An N atom (in C6H18HfN3; bonded to 2 C and Hf) of the adsorbed product of the step Hf(NMe2)4 → Hf(NMe2)3* + NMe2* on bare monoclinic HfO2(-111) (coverage 0.76 per nm²) was studied in r²SCAN ΔSCF on r²SCAN+rVV10 geometries (remark: not checked against measurements; the product may have lower forms), where its N 1s ΔBE (ref.: N bound to 2 C and 1 Hf in gaseous Hf[N(CH3)2]4) equals 0.01 eV, its initial-state term of ΔE_B(N 1s), referenced to N coordinated to 2 C and Hf in the free Hf(NMe₂)₄ molecule equals 0.99 eV and its final-state relaxation part of the N 1s chemical shift relative to N bonded to 2 C and one Hf in an isolated Hf(NMe2)4 molecule equals -0.98 eV.
Within HSE06 ΔSCF on r²SCAN+rVV10 geometries, an N atom (in C10H31N5Ta; bonded to H, 2 C and Ta) of reacted Ta(NMe2)5 (turned into C10H31N5Ta (with H from the slab, on O)) on amorphous SiO2 with 4.1 OH per nm² (coverage 0.69 per nm²) (remark: not checked against measurements; one small patch, and a learned potential made the glass; the surface is metastable, as it has a lower form; other products may be lower) is found to have a core-level N 1s binding-energy shift (relative to N bonded to 2 C and Ta in gaseous Ta(NMe2)5, the mean over its unlike such atoms) of 2.10 eV.
Within PBEsol ΔSCF on r²SCAN geometries, silicon-site arsenic (AsSi) in β-trisilicon tetranitride (charge -3, atom: N with 2 Si at 1.70 to 1.71 Å and 1 As at 1.95 Å, 1.8 Å from the defect) (remark: such values missed their lab check) is found to have a N 1s binding energy shift with respect to the corresponding site in the pristine bulk of -2.16 eV and a N 1s XPS chemical shift vs. the mean of all nitrogen sites in the defect-free crystal of -2.06 eV.